DFT results

Calculations on a vacancy on the nitrogen sublattice neighboring a boron atom occupying an aluminum lattice site in AlN (charge +2, spin 1/2, about Cs symmetry, nucleus: Al with 4 N at 1.88 to 1.91 Å, 3.0 Å from the atom with the most spin, mean of 2 alike) with DD-PBE0 on HSE06 geometries (remark: the isotropic part lacks core polarization) yield an a_iso(²⁷Al) of 11.6 MHz and a ²⁷Al anisotropic hyperfine constant b (A∥ = a + 2b) of 0.87 MHz. With r²SCAN on HSE06 geometries, we obtain for a vacancy on the oxygen sublattice neighboring a vacancy on the oxygen sublattice in theta-Al2O3 (charge +1, spin 1/2, on the O site with 3 Al at a mean 1.83 Å and the O site with 3 Al at a mean 1.79 Å, about C1 symmetry, nucleus: Al with 2 O at 1.78 to 1.81 Å, with the most spin) (remark: this charge is never the stable one; the isotropic part lacks core polarization) an a_iso(²⁷Al) of 7.17 MHz and a ²⁷Al anisotropic hyperfine constant b (A∥ = a + 2b) of 27.4 MHz.